DFT results

* Si2CN4 (Aea2), Cd on Si's site: r2SCAN with HSE06 band edges + a polaron self-interaction correction (remark: such peaks were too low in GaN) vertical emission energy for radiative electron capture by the -1 state 2.81 eV